{"formula": "Sr3Pd4Si2", "sg": "#12", "xc": "DFT (r2SCAN)", "real part of the relative permittivity at 633 nm": -5.2, "ε2 at 633 nm": 9.2}
{"formula": "K2TcI2Cl4", "sg": "#12", "xc": "r2SCAN+rVV10", "electron occupation of the 3p subshell per chlorine atom": 5.5, "VBM-referenced center of mass of the occupied Cl 3p partial DOS [eV]": -2.45}
{"formula": "FeOF3", "sg": "P-1", "xc": "r2SCAN+U+rVV10", "shortest O–O distance [Å]": 1.21, "shortest Fe–F bond length [Å]": 1.92}
{"formula": "lithium orthomolybdate", "sg": "#148", "xc": "DFT (r2SCAN)", "electron occupation of the 4d subshell per molybdenum atom": 3.4, "VBM-referenced center of mass of the occupied Mo 4d partial DOS [eV]": -3.30, "electron occupation of the 2p subshell per oxygen atom": 4.9, "VBM-referenced center of mass of the occupied O 2p partial DOS [eV]": -1.57}